Simulation summary

β-phase Si<sub>3</sub>N<sub>4</sub> (0001) surface with areal densities of 6.0 NH<sub>2</sub>/nm² and 6.0 NH/nm², band of the symmetric N-H stretch of weakly hydrogen-bonded NH2 bonded to Si (7 modes per cell) at the reacting site before the step N-H* + MoCl5 → N-MoCl4* + HCl, A<sub>cell</sub> = 1.5 nm²
functional: PBEsol
remark: not checked against measurements
IR intensity per cell from the dynamic dipole normal to the surface: 15 km/mol

a-SiO<sub>2</sub> terminated by OH at an areal density of 4.1 nm⁻², band of the Si-H stretch of SiH bonded to two Cl and O (one mode per cell) at the reacting site after the step O-H* + SiHCl3 → O-SiHCl2* + HCl, A<sub>cell</sub> = 1.5 nm²
functional: rev-vdW-DF2
remark: not checked against measurements; one small patch, and a learned potential made the glass; the product may have lower forms
IR intensity per cell from the dynamic dipole normal to the surface: 8.2 km/mol

Si(100)-(2×1):H,OH (one of each per dimer, OH at the same end of every dimer in a row), band of the Hf-N stretch of N bonded to two C and Hf (mixed with the rock of CH3 bonded to N; 3 modes per cell) at the reacting site after the step O-H* + Hf(NEtMe)4 → O-Hf(NEtMe)3* + HNEtMe, A<sub>cell</sub> = 1.2 nm²
functional: r2SCAN+rVV10
remark: not checked against measurements; this method's intensities are noisy on Si and Ge, and weak ones by twofold or more; the product may have lower forms
IR intensity per cell from the dynamic dipole normal to the surface: 2.6 km/mol

H-saturated Ge(100)-2×1 (two H per dimer, one on each Ge), band of the bend of GeH bonded to three Ge (2 modes per cell) at the reacting site before the step Ge-H* + SiMe3(NMe2) → Ge-NMe2* + SiHMe3, A<sub>cell</sub> = 1.3 nm²
functional: rev-vdW-DF2
remark: not checked against measurements
IR intensity per cell from the dynamic dipole normal to the surface: 0.3 km/mol

surface-hydroxylated α-Al<sub>2</sub>O<sub>3</sub>(0001) with bridge-bonded OH at an areal density of 15.3 nm⁻², band of the Mo-F stretch of F bonded to Mo (one mode per cell) at the reacting site after the step O-MoF5* + H2O → O-MoF4(OH)* + HF (earlier: MoF6 binds at O-H and loses F as HF), A<sub>cell</sub> = 1.4 nm²
functional: r2SCAN+rVV10
remark: not checked against measurements; the product may have lower forms
IR intensity per cell from the dynamic dipole normal to the surface: 16 km/mol

hydroxylated (-111) face of monoclinic-phase HfO<sub>2</sub> with singly coordinated OH at 2.3 nm⁻² and bridging OH at 2.3 nm⁻², band of the bend of OH bonded to Hf (one mode per cell) at the reacting site before the step O-H* + HfCl4 → O-HfCl3* + HCl, A<sub>cell</sub> = 1.3 nm²
functional: PBEsol
remark: not checked against measurements
IR intensity per cell from the dynamic dipole normal to the surface: 19 km/mol